[r²SCAN] intermetallic ScHf3Pt4 (Pm, No. 6): mean atoms-in-molecules (AIM) basin volume for Sc = 10.4 Å³, mean atoms-in-molecules (AIM) basin volume for Hf = 13.4 Å³, mean atoms-in-molecules (AIM) basin volume for Pt = 24.6 Å³
[r²SCAN] intermetallic Ca6Cu2Au (Immm, No. 71): mean atoms-in-molecules (AIM) basin volume for Ca = 18.8 Å³, mean atoms-in-molecules (AIM) basin volume for Cu = 37.0 Å³, mean atoms-in-molecules (AIM) basin volume for Au = 55.3 Å³
[r²SCAN] intermetallic Sc2MgGa3 (Fmmm, No. 69): mean atoms-in-molecules (AIM) basin volume for Sc = 13.1 Å³, mean atoms-in-molecules (AIM) basin volume for Mg = 6.6 Å³, mean atoms-in-molecules (AIM) basin volume for Ga = 26.0 Å³
[r²SCAN] scandium platinum germanide ScPt7Ge2 (I4/mmm, No. 139): mean atoms-in-molecules (AIM) basin volume for Sc = 9.2 Å³, mean atoms-in-molecules (AIM) basin volume for Pt = 18.8 Å³, mean atoms-in-molecules (AIM) basin volume for Ge = 10.9 Å³
[r²SCAN] yttrium nickel arsenide YNi4As (Cmmm, No. 65): mean atoms-in-molecules (AIM) basin volume for Y = 14.2 Å³, mean atoms-in-molecules (AIM) basin volume for Ni = 12.8 Å³, mean atoms-in-molecules (AIM) basin volume for As = 16.8 Å³
[r²SCAN] lanthanum tantalum nitride LaTaN2 (Pnma, No. 62): mean atoms-in-molecules (AIM) basin volume for La = 18.2 Å³, mean atoms-in-molecules (AIM) basin volume for Ta = 12.8 Å³, mean atoms-in-molecules (AIM) basin volume for N = 12.5 Å³
[r²SCAN] calcium palladium copper arsenide Ca2Pd3CuAs4 (P-4m2, No. 115): mean atoms-in-molecules (AIM) basin volume for Ca = 14.1 Å³, mean atoms-in-molecules (AIM) basin volume for Pd = 20.2 Å³, mean atoms-in-molecules (AIM) basin volume for Cu = 14.6 Å³, mean atoms-in-molecules (AIM) basin volume for As = 21.2 Å³
[r²SCAN] intermetallic Cr2Ni6Ru (C2/m, No. 12): mean atoms-in-molecules (AIM) basin volume for Cr = 9.9 Å³, mean atoms-in-molecules (AIM) basin volume for Ni = 11.3 Å³, mean atoms-in-molecules (AIM) basin volume for Ru = 14.9 Å³